Simulation summary

We ran optB86b-vdW on r2SCAN geometries on vacancy-mediated Cr diffusion in RhAl [Pm-3m, cubic] (replacing aluminum, with an aluminum-site vacancy as its partner) (remark: the same calculation in r2SCAN missed its lab check) and found that its extrinsic diffusion activation energy (fixed vacancy concentration) is 2.88 eV.
When Rh migration by the vacancy mechanism in CoSi2 [Fm-3m] (starting from Rh on Si's site and a vacancy of Si, whose lowest pair has Rh moved to Co's site) is calculated with optB86b-vdW on r2SCAN geometries (remark: the same calculation in r2SCAN missed its lab check; an upper bound; a lower path may be missing), the extrinsic diffusion activation energy (fixed vacancy concentration) is 1.38 eV.
We ran r²SCAN on vacancy-mediated Cr diffusion in Pd2Si [P-62m, hexagonal] (replacing palladium, with a palladium-site vacancy as its partner) (remark: this method missed its lab check) and found that its extrinsic diffusion activation energy (fixed vacancy concentration) is 1.05 eV.
When vacancy-mediated vanadium diffusion in TiSi [Pnma, orthorhombic] (on the Ti site, paired with a V_Ti, axes b < c < a) is calculated with r²SCAN (remark: this method missed its lab check), the extrinsic diffusion activation energy (fixed vacancy concentration) is 3.16 eV.
When vacancy-mediated Ga diffusion in ScAl [Pm-3m, cubic] (replacing aluminum, with an aluminum-site vacancy as its partner) is calculated with optB86b-vdW on r2SCAN geometries (remark: the same calculation in r2SCAN missed its lab check; the whole cell distorts, so it may depend on the cell's size; an upper bound), the extrinsic diffusion activation energy (fixed vacancy concentration) is 2.41 eV.
When vacancy-mediated Cu diffusion in Ni2Al3 [P-3m1, trigonal] (replacing nickel, with a nickel-site vacancy as its partner) is calculated with PBEsol on r2SCAN geometries (remark: the same calculation in r2SCAN missed its lab check), the extrinsic diffusion activation energy (fixed vacancy concentration) is 2.73 eV.
We ran PBEsol on r2SCAN geometries on K migration by the vacancy mechanism in ZrB2 [P6/mmm] (on Zr's site, paired with a vacancy of Zr) (remark: the same calculation in r2SCAN missed its lab check; may not be converged with the cell's size) and found that its extrinsic diffusion activation energy (fixed vacancy concentration) is 5.38 eV.
When Sc migration by the vacancy mechanism in Ru2Al3 [I4/mmm] (on Al's site, paired with a vacancy of Al) is calculated with RPBE on r2SCAN geometries (remark: the same calculation in r2SCAN missed its lab check; an upper bound), the extrinsic diffusion activation energy (fixed vacancy concentration) is 1.06 eV.
We ran r²SCAN on vacancy-mediated Ga diffusion in Ti2AlC [P6_3/mmc, hexagonal] (replacing aluminum, with an aluminum-site vacancy as its partner) (remark: this method missed its lab check) and found that its extrinsic diffusion activation energy (fixed vacancy concentration) is 0.80 eV.
We ran PBEsol on r2SCAN geometries on vacancy-mediated Pd diffusion in NiSi2 [Fm-3m, cubic] (replacing silicon, with a silicon-site vacancy as its partner) (remark: the same calculation in r2SCAN missed its lab check; a lower, disordered structure isn't counted; may not be converged with the cell's size) and found that its extrinsic diffusion activation energy (fixed vacancy concentration) is 1.99 eV.
We ran r²SCAN on vacancy-mediated Co diffusion in AuAl2 [Fm-3m, cubic] (replacing aluminum, with an aluminum-site vacancy as its partner) (remark: this method missed its lab check) and found that its extrinsic diffusion activation energy (fixed vacancy concentration) is 0.80 eV.
We ran RPBE on r2SCAN geometries on vacancy-mediated Nb diffusion in WSi2 [I4/mmm, tetragonal] (replacing tungsten, with a tungsten-site vacancy as its partner) (remark: the same calculation in r2SCAN missed its lab check; may not be converged with the cell's size; a structure wasn't relaxed in its final electronic state; an upper bound) and found that its extrinsic diffusion activation energy (fixed vacancy concentration) is 6.50 eV.
We ran RPBE on r2SCAN geometries on vacancy-mediated Mg diffusion in IrO2 [P4_2/mnm, tetragonal] (replacing iridium, with an iridium-site vacancy as its partner) (remark: the same calculation in r2SCAN missed its lab check; a structure wasn't relaxed in its final electronic state) and found that its extrinsic diffusion activation energy (fixed vacancy concentration) is 4.39 eV.
When vacancy-mediated Zn diffusion in HfC [Fm-3m, cubic] (replacing hafnium, with a hafnium-site vacancy as its partner) is calculated with RPBE on r2SCAN geometries (remark: the same calculation in r2SCAN missed its lab check), the extrinsic diffusion activation energy (fixed vacancy concentration) is 2.77 eV.
We ran r²SCAN on Co migration by the vacancy mechanism in Mo3Si [Pm-3n] (on Mo's site, paired with a vacancy of Mo) (remark: this method missed its lab check; an upper bound) and found that its extrinsic diffusion activation energy (fixed vacancy concentration) is 1.99 eV.
We ran PBEsol on r2SCAN geometries on vacancy-mediated Mo diffusion in IrSi [Pnma, orthorhombic] (Ir sublattice, paired with V_Ir, lattice parameters b < a < c) (remark: the same calculation in r2SCAN missed its lab check; an upper bound) and found that its extrinsic diffusion activation energy (fixed vacancy concentration) is 2.83 eV.
When vacancy-mediated Mn diffusion in NbSi2 [P6_222, hexagonal] (replacing niobium, with a niobium-site vacancy as its partner) is calculated with r²SCAN (remark: this method missed its lab check; an upper bound; a lower path may be missing), the extrinsic diffusion activation energy (fixed vacancy concentration) is 4.56 eV.
We ran RPBE on r2SCAN geometries on Sc migration by the vacancy mechanism in Mo3Al [Pm-3n] (on Mo's site, paired with a vacancy of Mo) (remark: the same calculation in r2SCAN missed its lab check; an upper bound) and found that its extrinsic diffusion activation energy (fixed vacancy concentration) is 2.97 eV.
We ran r²SCAN on vacancy-mediated vanadium diffusion in ZrSi2 [Cmcm, orthorhombic] (on Zr's site, paired with a Zr vacancy, axes c < a < b) (remark: this method missed its lab check; an upper bound) and found that its extrinsic diffusion activation energy (fixed vacancy concentration) is 4.15 eV.
We ran r²SCAN on vacancy-mediated Sc diffusion in MoSi2 [I4/mmm, tetragonal] (replacing molybdenum, with a molybdenum-site vacancy as its partner) (remark: this method missed its lab check; may not be converged with the cell's size; an upper bound) and found that its extrinsic diffusion activation energy (fixed vacancy concentration) is 6.10 eV.
When vacancy-mediated vanadium diffusion in RuAl [Pm-3m, cubic] (replacing aluminum, with an aluminum-site vacancy as its partner) is calculated with PBEsol on r2SCAN geometries (remark: the same calculation in r2SCAN missed its lab check; a lower, disordered structure isn't counted; a lower path may be missing; the vacancy wasn't relaxed in its final electronic state), the extrinsic diffusion activation energy (fixed vacancy concentration) is 3.61 eV.
When vacancy-mediated Sb diffusion in TiAl3 [I4/mmm, tetragonal] (replacing aluminum, with an aluminum-site vacancy as its partner) is calculated with r²SCAN (remark: this method missed its lab check; an upper bound), the extrinsic diffusion activation energy (fixed vacancy concentration) is 0.68 eV.
We ran PBEsol on r2SCAN geometries on vacancy-mediated Re diffusion in Ti2CN [I4_1/amd, tetragonal] (ordered alloy, substitutional on the Ti site, paired with a Ti vacancy) (remark: the same calculation in r2SCAN missed its lab check) and found that its extrinsic diffusion activation energy (fixed vacancy concentration) is 4.08 eV.
We ran PBEsol on r2SCAN geometries on vacancy-mediated Sb diffusion in NbAl3 [I4/mmm, tetragonal] (replacing aluminum, with an aluminum-site vacancy as its partner) (remark: the same calculation in r2SCAN missed its lab check) and found that its extrinsic diffusion activation energy (fixed vacancy concentration) is 0.29 eV.